Simulation summary

[r2SCAN+rVV10//rev-vdW-DF2] the reaction SiICH3* → CH3* + SiI* on Si-terminated PtSi(011) (axes b < a < c) (remark: not checked against measurements): reaction energy with each species adsorbed separately = -0.46 eV
[RPBE//rev-vdW-DF2] reaction Mo(CH2CHCH2)Cp(CO)2* → MoCp(CO)2* + CH2CHCH2* on Mo(321) (remark: the barrier may be far too high, as the path may not begin at the reactant's lowest pose; no saddle was found on the path): maximum energy along the proposed reaction path, relative to the adsorbed reactant = 0.26 eV, highest energy on the proposed pathway, relative to the vapor-phase reactant = -2.09 eV